RPBE predicts that a single Pd adatom on the Ir(100) surface (remark: the same calculation in r2SCAN+rVV10 missed its lab check on metal adatoms) has an energy change on adsorbing an isolated atom on the surface (negative if bound) of -3.572 eV. r²SCAN+rVV10 gives a single Ag adatom on the Mo(211) surface (remark: this method missed its lab check on metal adatoms; the slab's magnetism may be an artefact) an energy change on adsorbing an isolated atom on the surface (negative if bound) of -3.387 eV. rev-vdW-DF2 predicts that a single P atom adsorbed on monolayer 1T-PtSe2 (remark: not checked against measurements; the adatom is metastable, as it's lower once it enters or rearranges the surface) has an energy change on adsorbing an isolated atom on the surface (negative if bound) of -2.057 eV. GGA-PBEsol predicts that a single V adatom on the Rh(100) surface (remark: the same calculation in r2SCAN+rVV10 missed its lab check on metal adatoms) has an energy change on adsorbing an isolated atom on the surface (negative if bound) of -6.479 eV. r²SCAN+rVV10 gives one Au adatom on F/TiN(111) (θ_F = 1 ML, F on the sites of the next N layer) (remark: this method missed its lab check on metal adatoms; the adatom is metastable, as it's lower once it enters or rearranges the surface; an idealized termination) an energy change on adsorbing an isolated atom on the surface (negative if bound) of -0.508 eV. GGA-PBEsol predicts that a single Nb adatom on W(110) (remark: the same calculation in r2SCAN+rVV10 missed its lab check on metal adatoms) has an energy change on adsorbing an isolated atom on the surface (negative if bound) of -7.170 eV. HSE06+D3(BJ)//r²SCAN+rVV10 predicts that a single N adatom on 1L-WS2 (remark: not checked against measurements; the adatom is metastable, as it's lower once it enters or rearranges the surface) has an energy change on adsorbing an isolated atom on the surface (negative if bound) of -0.901 eV. RPBE gives a single Ag adatom on Ru(0001) under 1.5% of biaxial tension (remark: the same calculation in r2SCAN+rVV10 missed its lab check on metal adatoms) an energy change on adsorbing an isolated atom on the surface (negative if bound) of -2.158 eV. RPBE gives a single Cr adatom on Ni(100) (remark: the same calculation in r2SCAN+rVV10 missed its lab check on metal adatoms) an energy change on adsorbing an isolated atom on the surface (negative if bound) of -2.596 eV. rev-vdW-DF2 predicts that a single O adatom on bare β-Mo2N(001) (remark: not checked against measurements) has an energy change on adsorbing an isolated atom on the surface (negative if bound) of -6.313 eV. HSE06+D3(BJ)//r²SCAN+rVV10 predicts that a single Ta adatom on monolayer h-BN under 3% of biaxial tension (remark: the same calculation in r2SCAN+rVV10 missed its lab check on metal adatoms) has an energy change on adsorbing an isolated atom on the surface (negative if bound) of -0.824 eV. RPBE predicts that a single B adatom on the Au(100) surface (remark: not checked against measurements) has an energy change on adsorbing an isolated atom on the surface (negative if bound) of -5.043 eV. GGA-PBEsol predicts that a single O adatom on the Mg(0001) surface (remark: not checked against measurements) has an energy change on adsorbing an isolated atom on the surface (negative if bound) of -7.794 eV. r²SCAN+rVV10 predicts that an isolated Ir adatom on Pt(111) under 1.5% biaxial compressive strain (remark: this method missed its lab check on metal adatoms; the program warned about an electronic state) has an energy change on adsorbing an isolated atom on the surface (negative if bound) of -4.773 eV. r²SCAN+rVV10 gives a single In adatom on Re(0001) (remark: this method missed its lab check on metal adatoms) an energy change on adsorbing an isolated atom on the surface (negative if bound) of -3.372 eV. GGA-PBEsol predicts that a single adatom of Cu on Al(111) with one quarter of its top-layer sites taken by Ni (remark: the same calculation in r2SCAN+rVV10 missed its lab check on metal adatoms; the adatom is metastable, as it's lower once it enters or rearranges the surface; the clean slab's structure differs between functionals; the added element's arrangement is assumed) has an energy change on adsorbing an isolated atom on the surface (negative if bound) of -4.707 eV. HSE06+D3(BJ)//r²SCAN+rVV10 predicts that a single Na adatom on bare anatase TiO2(101) (remark: the same calculation in r2SCAN+rVV10 missed its lab check on metal adatoms; the program warned about an electronic state) has an energy change on adsorbing an isolated atom on the surface (negative if bound) of -2.462 eV. r²SCAN+rVV10 predicts that a single Au adatom on Ag(111) under 3% of biaxial compression (remark: this method missed its lab check on metal adatoms) has an energy change on adsorbing an isolated atom on the surface (negative if bound) of -2.943 eV. HSE06+D3(BJ)//r²SCAN+rVV10 gives a single Pd adatom on 1L-MoSe2 (remark: the same calculation in r2SCAN+rVV10 missed its lab check on metal adatoms) an energy change on adsorbing an isolated atom on the surface (negative if bound) of -2.215 eV. GGA-PBEsol gives isolated Ni_ad on Ti(0001) (biaxial tension, ε = 1.5%) (remark: the same calculation in r2SCAN+rVV10 missed its lab check on metal adatoms; the adatom is metastable, as it's lower once it enters or rearranges the surface) an energy change on adsorbing an isolated atom on the surface (negative if bound) of -5.581 eV. rev-vdW-DF2 predicts that In_1 on clean AlN(10-10) (remark: the same calculation in r2SCAN+rVV10 missed its lab check on metal adatoms) has an energy change on adsorbing an isolated atom on the surface (negative if bound) of -1.991 eV. HSE06+D3(BJ)//r²SCAN+rVV10 gives a single Cl atom adsorbed on monolayer 1T-HfS2 (remark: not checked against measurements) an energy change on adsorbing an isolated atom on the surface (negative if bound) of -0.711 eV. rev-vdW-DF2 gives a single V adatom on Si(111), with one F on each top Si atom (remark: the same calculation in r2SCAN+rVV10 missed its lab check on metal adatoms; an idealized termination) an energy change on adsorbing an isolated atom on the surface (negative if bound) of -2.237 eV. rev-vdW-DF2 gives As_1 on clean GaAs(110) (remark: not checked against measurements) an energy change on adsorbing an isolated atom on the surface (negative if bound) of -2.102 eV. RPBE gives a single Cr adatom on the Pd(111) surface (remark: the same calculation in r2SCAN+rVV10 missed its lab check on metal adatoms; the slab's magnetism may be an artefact) an energy change on adsorbing an isolated atom on the surface (negative if bound) of -2.633 eV. r²SCAN+rVV10 gives a single Ni adatom on monolayer 1T-SnS2 (remark: this method missed its lab check on metal adatoms) an energy change on adsorbing an isolated atom on the surface (negative if bound) of -4.370 eV. r²SCAN+rVV10 predicts that a single W adatom on the Os(0001) surface (remark: this method missed its lab check on metal adatoms) has an energy change on adsorbing an isolated atom on the surface (negative if bound) of -7.016 eV. GGA-PBEsol predicts that a single Ni adatom on Cu(100) under 3% of biaxial tension (remark: the same calculation in r2SCAN+rVV10 missed its lab check on metal adatoms) has an energy change on adsorbing an isolated atom on the surface (negative if bound) of -4.147 eV. HSE06+D3(BJ)//r²SCAN+rVV10 predicts that a single F adatom on bare wurtzite ZnO(10-10) (remark: not checked against measurements; the program warned about an electronic state) has an energy change on adsorbing an isolated atom on the surface (negative if bound) of -1.815 eV. rev-vdW-DF2 gives Ta/α-Al2O3(0001) (single adatom, clean surface) (remark: the same calculation in r2SCAN+rVV10 missed its lab check on metal adatoms) an energy change on adsorbing an isolated atom on the surface (negative if bound) of -3.748 eV. RPBE predicts that a single Ta adatom on the Fe(100) surface (remark: the same calculation in r2SCAN+rVV10 missed its lab check on metal adatoms) has an energy change on adsorbing an isolated atom on the surface (negative if bound) of -6.318 eV. RPBE gives W_1 on clean TiC(100) (remark: the same calculation in r2SCAN+rVV10 missed its lab check on metal adatoms) an energy change on adsorbing an isolated atom on the surface (negative if bound) of -4.525 eV.